Simulation summary

DFT-LDA gives a single layer of NbOI2-type NbOI2 (at +4% strain along the metal-oxygen chain axis with the other axis held, in a form with the cell's two metals shifted opposite ways, on the polar form's lattice) (remark: not checked against measurements) an energy relative to the polar form of 9.81 meV per 8-atom cell.
r²SCAN gives Bi at an Ru site in a-Ru50Zr50 (avg. over sites) (remark: this method missed its lab check; a learned potential made the glass; only 2 sites gave a value; sites were chosen for an easy hop of the host's atom) an activation energy of the vacancy hop relative to Ru's own (barrier difference less binding) of -0.61 eV.
r2SCAN+rVV10 predicts that the band of the Si-Si stretch of SiH2 bonded to Cl and Si (mixed with the motion of the slab's own bonds; one mode per cell) at the reacting site after the step SiH2Cl2(g) → SiH2Cl* + Cl* (at two neighbouring top atoms (bare Si and bare Si)) on otherwise hydrogen-covered silicon (111) face (slab model with a cell area of 1.2 nm²) (remark: the product may have lower forms; less sure, as it couples to atoms that were held) has a harmonic wavenumber of 446 cm-1 and a harmonic wavenumber with D in place of H of 437 cm-1.
RPBE on rescaled r2SCAN geometries predicts that an isolated [110] wire in vacuum, 0.56 nm in diameter, of Al3Zr [I4/mmm, tetragonal] (D0₂₃-type, 8 atoms per period along the axis, Al6Zr2) (remark: partly reconstructed from the ideal cut) has a largest atomic magnetic moment of 0.32 μB, a lowest atomic magnetic moment (negative if opposed to the largest) of -0.01 μB and a net sum of the atomic magnetic moments (per 8-atom cell) of 0.66 μB.
r²SCAN gives Li impurity in Ta [P4_2/mnm, tetragonal] (remark: this method missed its lab check) an equilibrium activation energy of diffusion as an interstitial, from its most stable site of 2.18 eV.
r2SCAN with half a core hole gives the O atom (of those within 4 Å) whose 1s level changes most at an O vacancy (charge 0) in gallium zinc oxide (amorphous, 1 Ga per 5 Zn) (remark: such values missed their lab check; a learned potential made the glass; some sites include a lasting rearrangement of the glass) a shift of the onset of the O K-edge absorption (relative to the same atom without the defect, highest of 28 sites) of -0.13 eV, a scatter (1σ) of the shift of the onset of the O K-edge absorption (over 28 sites) of 0.20 eV, a shift of the onset of the O K-edge absorption (relative to the same atom without the defect, mean over the 8 sites where it's bonded to 1 Ga and 2 Zn) of -0.42 eV, a shift of the onset of the O K-edge absorption (relative to the same atom without the defect, mean over the 6 sites where it's bonded to 1 Ga and 3 Zn) of -0.45 eV, a shift of the onset of the O K-edge absorption (relative to the same atom without the defect, mean over the 3 sites where it's bonded to 3 Zn) of -0.30 eV and a shift of the onset of the O K-edge absorption (relative to the same atom without the defect, mean over the 9 sites where it's bonded to 4 Zn) of -0.31 eV.
RPBE on rescaled r2SCAN geometries gives a suspended (111)-oriented film, 1.07 nm in thickness, of ScAl [Pm-3m, cubic] (conduction along [10-1] at 300 K, 11 layers of atoms, each face ending in aluminum) (remark: not checked against measurements) a ballistic conductance per width of 4.87 G₀/nm, a ballistic conductance per cross-sectional area of 0.349 ×10¹⁵ S/m², a ratio to the bulk's ballistic conductance per area of 0.899 and a ratio to the bulk's conductivity (at the same constant relaxation time) of 0.522.
ωB97X-D3(BJ) gives the transition state of the gas-phase protolysis SiH2ClCH3 + H2 → SiH3Cl + CH4 (singlet path) a H-C distance (forming bond) of 1.31 Å and a H-C Mayer bond order (forming bond) of 0.41.
HSE06 ΔSCF on r2SCAN+rVV10 geometries gives an O atom (in C5H7O2; bonded to C, and to Zn of the surface; one of 2 alike) of reacted acetylacetone (enol) (split into C5H7O2 (on Zn) and H (on O)) on wurtzite (B4) ZnO with a bare (10-10) surface (coverage = 0.75/nm2) (remark: other products may be lower) a core-level O 1s binding energy (from the vacuum level of the adsorbate-free surface, calibrated to one measured line) of 536.84 eV and a core-level O 1s binding-energy shift (relative to the substrate's own line) of 1.47 eV.
HSE06 on r2SCAN geometries gives cubic SiC (3C, F-43m) doped with 7.6×10²⁰ cm⁻³ Pb (1.56% of the C sites) (periodic dopants in the neutral charge state, lattice vectors of the r2SCAN-relaxed undoped host, spin-orbit effects omitted) (remark: not checked against measurements) a computed mean energy of the lowest impurity band in the gap (above the valence band edge) of 0.81 eV, a computed bottom of the lowest impurity band in the gap (above the valence band edge) of 0.72 eV, a computed top of the lowest impurity band in the gap (above the valence band edge) of 1.42 eV, a filling of the lowest impurity band in the gap of 100 %, a share on Pb of the lowest impurity band in the gap of 34 % and a share on Pb's neighbors of the lowest impurity band in the gap of 24 %.
HSE06 (partly with r2SCAN force constants) + T-matrix and Boltzmann transport predicts that tin replacing carbon in 3C-SiC (charge state +2, 2 unpaired electrons, free-carrier scattering neglected, defect concentration 1 × 10²⁰ cm⁻³) (remark: the same calculation in r2SCAN missed its lab check on dopants that give free carriers; the defect's scattering is probably a little low; leaves out scattering by the defect's spin or reorientation; rough, as its electronic state depends on the k-points) has a mean phonon-defect scattering rate from the force-constant change alone (2 THz) of 0.61 ns⁻¹, a mean phonon-defect scattering rate from the force-constant change alone (3 THz) of 3.6 ns⁻¹, a mean phonon-defect scattering rate from the force-constant change alone (4 THz) of 15 ns⁻¹, a mean phonon-defect scattering rate from the force-constant change alone (6 THz) of 250 ns⁻¹, a mean phonon-defect scattering rate from the force-constant change alone (8 THz) of 260 ns⁻¹ and a mean phonon-defect scattering rate from the force-constant change alone (12 THz) of 140 ns⁻¹.
HSE06 ΔSCF on r2SCAN+rVV10 geometries gives a C atom (in C7H6O; bonded to H and 2 C; one of 5 alike) of reacted benzaldehyde (inserted into a surface Si-O bond) on amorphous SiO2 with 4.1 OH per nm² (coverage 0.69 per nm²) (remark: not checked against measurements; one small patch, and a learned potential made the glass; the surface is metastable, as it has a lower form; other products may be lower) a core-level C 1s binding-energy shift (relative to C bonded to H and 2 C in gaseous benzaldehyde, a mean over 5 such atoms) of -0.55 eV.
optB88-vdW//rev-vdW-DF2 gives CH3C(CH3)NCCHN on Co/Si-terminated CoSi2(110) (remark: the same calculation in rev-vdW-DF2 missed its lab check) a formation energy (against CH4(g), NH3(g) and H2(g)) of 4.77 eV.
PBE0-D3(BJ)/SMD//B3LYP-D4 predicts that breaking of the Si–O bond (Si(OH)2-O in ring Si(OH)2O(SiH2O)3, cluster model of SiO2) by H3PO4 in aqueous solution (associative alternative to the lowest reaction path identified, at 1 M etchant with 3 more explicit waters) (remark: this method missed its lab check) has a Gibbs energy barrier at 25 °C (largest rise from the reactants or any minimum reached first) of 74.2 kJ/mol.
HSE predicts that interstitial tantalum diffusion in baddeleyite (ZrO2) (path: the lowest for long-range travel along one line, charge +2) (remark: not checked against measurements) has a migration barrier of 2.73 eV.
rev-vdW-DF2 predicts that an ordered monolayer of the phosphonic acid C18H39O3P (R-PO(OH)2 → RPO3H* + ½ H2, R = octadecyl) on bare θ-TaN(0001), ending in Ta (4.48 molecules per nm², 1 per cell) (remark: this kind of calculation missed its lab check; such tilts were far too large) has a tilt of the tails from the surface normal of 40 degrees.
HSE06 on r2SCAN geometries predicts that an extra W atom in amorphous SiOₓ with x = 1.5 (mean over cells' lowest sites) (remark: not checked against measurements; the glass is a bond-switching model) has a transition level above valence band (+2/+1) of 0.43 eV and a transition level above valence band (+1/0) of 0.97 eV.
r²SCAN predicts that Cl trapped at a vacancy of Ti in Ti2CN [I41/amd] (remark: not checked against measurements; the lowest interstitial has a host atom off its site, which may take a high barrier to reach; in the undisturbed crystal it would dissolve less, bind to vacancies much more strongly and perhaps move faster; the small cell strains the interstitial, raising its energy) has a log10 of the vacancies per host atom needed to trap half of the Cl (100 °C) of -76.1, a log10 of the vacancies per host atom needed to trap half of the Cl (400 °C) of -42.2 and a log10 of the vacancies per host atom needed to trap half of the Cl (800 °C) of -26.4.
r2SCAN+rVV10//rev-vdW-DF2 gives the reaction RuF2* + H* → RuF* + HF* on the Al/Ru-terminated RuAl(110) surface (remark: this method puts whole depositions too far uphill; the slab's lower magnetic state isn't used) a reaction energy (each species adsorbed separately) of 1.35 eV.
binary-encounter-Bethe (BEB) theory on G0W0 levels//ωB97X-D3(BJ) gives gaseous Ir(CO)2(NO) (name: dicarbonyl(nitrosyl)iridium) (remark: not checked against measurements) a total electron-impact ionization cross section at 70 eV of 15.6 Å², a total electron-impact ionization cross section at 100 eV of 15.6 Å², a total electron-impact ionization cross section at 200 eV of 13.1 Å², a total electron-impact ionization cross section at 500 eV of 8.05 Å² and a total electron-impact ionization cross section at 1000 eV of 4.97 Å².
r2SCAN with a full core hole predicts that an O atom (neighbours Ga at 1.88 Å (which has 4 O), Ga at 1.89 Å (4 O), In at 2.23 Å (6 O)) in indium gallium oxide (amorphous, 3 In per 1 Ga) (no defects, quench #5, broadening = 1 eV, energy calibrated to expt. ZnO peak) (remark: not checked against measurements; a learned potential made the glass) has a peak cross-section of the O K-edge absorption (the only peak) of 1.34 Mb.
harmonic transition-state theory on r2SCAN+rVV10//rev-vdW-DF2 predicts that the reaction Ti(N(CH3)2)2Cl2* + H* → Ti(N(CH3)2)Cl2* + HN(CH3)2* on Si-terminated C54-TiSi2(111) precovered with 13.9 H per nm² (periodic surface cell of 1.36 square nanometres) (remark: the same calculation in rev-vdW-DF2 missed its lab check on clean surfaces' barriers; the surface itself rearranges; the layer rearranges into a higher form than its reference, and a lower one may exist; may include a further rebuilding of the surface; the barrier may be too low, as DFT didn't follow the whole path; DFT didn't follow the whole path; may be too fast, as any rise to the separated fragments isn't counted) has a log10 of the forward rate constant in s⁻¹ (200 °C, per site at unit coverages) of -2.9, a log10 of the forward rate constant in s⁻¹ (300 °C, per site at unit coverages) of -0.3 and a log10 of the forward rate constant in s⁻¹ (400 °C, per site at unit coverages) of 1.5.
rev-vdW-DF2 predicts that the reaction AlH3(N(CH3)3)* → AlH2(N(CH3)3)* + H* on Al-terminated Al3Ti(110) precovered with 6.4 I per nm² (periodic surface cell of 1.4 square nanometres) (remark: the layer has a lower arrangement that the search missed) has a Al-H distance in the transition state (breaking bond) of 2.94 Å, a magnitude of the transition state's imaginary frequency (rigid slab) of 258 cm-1, a net Bader charge on the adsorbate in the transition state of -0.22 e and a zero-point correction to the forward barrier of -0.04 eV.
LAK on r2SCAN geometries gives an O atom (bonded to 3 In and 1 Zn; 3.28 Å from the defect) at an O vacancy holding two H (charge 0; as two H on metals; the missing O was bonded to 4 Zn; nearest metals Zn at 1.7 Å, Zn at 2.0 Å, Zn at 2.5 Å, Zn at 3.1 Å and Zn at 3.4 Å) in indium zinc oxide (amorphous, 1 In per 3 Zn) (remark: such values missed their lab check; a learned potential made the glass; includes a lasting rearrangement of the glass) a quadrupole coupling C_Q of ¹⁷O of 2.65 MHz.
HSE06 on r2SCAN+rVV10 geometries gives a parallel bilayer of MgBr2 on HfSe2 in AbC BcA stacking (sites lettered from the bottom, anions in capitals, strained to a common lattice) (remark: not checked against measurements) a computed band gap of 1.38 eV.
r²SCAN gives N on Si's site with added H near the interface of pseudomorphic Si0.75Ge0.25 on Si(001) (in the silicon, 7.2 Å away from interface 1) (remark: one site in one model; this method missed its lab check) a Si-H bond length (charge state 0) of 1.471 Å, a harmonic Si-H stretch wavenumber (charge state 0) of 2269 cm-1, an anharmonic Si-H stretch wavenumber (charge state 0) of 2173 cm-1, a harmonic Si-D stretch wavenumber (charge state 0) of 1632 cm-1 and an anharmonic Si-D stretch wavenumber (charge state 0) of 1584 cm-1.
r2SCAN+rVV10 predicts that wurtzite ZnS with Cd on 4.17% of the cation sites (stress-free, one quasi-random Zn46Cd2S48 cell) (remark: the same calculation in HSE06 missed its lab check) has a computed band gap (counting any defect levels) of 2.70 eV.
r²SCAN gives Mg diffusion along the Σ11 (113)[1-10] symmetric tilt grain boundary in fcc Cu (remark: this method missed its lab check) a migration barrier of the pair of substitutional Mg and a vacancy on Cu sites (along [1-10]) of 0.94 eV and a migration barrier of the pair of substitutional Mg and a vacancy on Cu sites (along [33-2]) of 1.28 eV.
r2SCAN molecular dynamics gives the recoil ejection of AlF from the surface of fluorinated α-Al2O3(1-102) (8.2 terminal + 8.2 bridging F nm⁻²) (AlF (bridging ligands included) given a 21.16 eV kick normal to and out of the surface, 5 Al-O and 2 F-Al bonds to the surface, Al lying 3.19 Å below the top atom, 1.22 nm² lateral cell, 0 K, one MD run, desorbing fragment = kicked atoms with retained ligands, minus any fragments that broke loose) a kinetic energy of the departing fragment along the normal (at 5.82 fs) of 18.25 eV, a kinetic energy of the departing fragment along the normal (at 12.35 fs) of 12.91 eV, a kinetic energy of the departing fragment along the normal (at 20 fs) of 8.79 eV, a kinetic energy of the departing fragment along the normal (at 28.07 fs) of 6.96 eV, a kinetic energy of the departing fragment along the normal (at 37.5 fs) of 6.11 eV and a kinetic energy of the departing fragment along the normal (at 47.71 fs) of 5.14 eV.
PBE0-D3(BJ) on r2SCAN+rVV10 geometries predicts that the reaction Si-O + HBr → Si-Br + H-O of one molecule with one Si-O bond in a-SiOCN containing 11 at.% H (Si40O40N18C10H14 cell) (single representative site, bond length 1.61 Å, bond angle 152° at the leaving O, nearest neighbors 2 O, 1 N and 1 C for the attacked Si and 2 Si for the leaving O) (remark: the glass is a bond-switching model) has a computed gap of the cell at Γ (before the molecule comes) of 6.04 eV and a computed gap of the cell at Γ (with the molecule beside it, before it reacts) of 6.03 eV.
harmonic transition-state theory on r2SCAN+rVV10//rev-vdW-DF2 predicts that the reaction Ru(PhEt)(chd)* → Ru(cyclo[CH2CHCHCHCHCH])(PhEt)* + H* on Ru(0001) precovered with 7.5 CO per nm² (1.59 nm² cell, PhEt: ethylbenzene, chd: 1,3-cyclohexadiene) (remark: the same calculation in rev-vdW-DF2 missed its lab check on clean surfaces' barriers; any barrier to entering the layer is left out; may be too fast, as any rise to the separated fragments isn't counted) has a log10 of the reaction probability per collision from the gas (300 °C, if the layer doesn't block it) of 0.0.
r²SCAN gives an In atom (bonded to 5 O; 3.54 Å from the defect) at interstitial H (charge +1; as a hydroxyl; nearest metals Ga at 2.4 Å, Ga at 2.5 Å, Ga at 2.5 Å, Ga at 2.6 Å and In at 3.2 Å) in indium gallium oxide (amorphous, 1 In per 1 Ga) (remark: such values missed their lab check, which had only other elements; a learned potential made the glass) a quadrupole coupling C_Q of ¹¹⁵In of 234 MHz and a field-gradient asymmetry η of 0.85.